Simulation summary

Formula, Case, Theory, Remark, Depth of the projectile at t = 58.4 fs [Å], Depth of the projectile at t = 92 fs [Å], Depth of the projectile at t = 153.1 fs [Å], Depth of the projectile at t = 189.8 fs [Å], Depth of the projectile at t = 227.1 fs [Å], Depth of the projectile at t = 292.1 fs [Å]
"Si(110), with one H on each top Si atom", "one impact of a neutral 25 eV Ar atom, incident along the normal, aimed at a point 0.1 Å from the highest Si atom, on a line that passes 0.91 Å from H 1.2 Å above the top and 0.10 Å from Si at the top, slab at 0 K, depths below the host's highest atom, negative above it", r2SCAN molecular dynamics, "one trajectory, not a mean", -0.92, -1.07, -1.50, -1.82, -2.29, -3.42